Computed values

| Compound | Symmetry | Case | Method | Density of states within about 0.4 eV of the Fermi level [states/eV per atom] |
|---|---|---|---|---|
| ScZrCoZn | F-43m | Hf substituting for Zr, 25% Hf | HSE12s | 0.432 |
| TaNbMo2C3 (tantalum niobium molybdenum carbide) | #160 | point defect V_Nb×, 28-atom supercell | DFT (PBEsol) | 0.402 |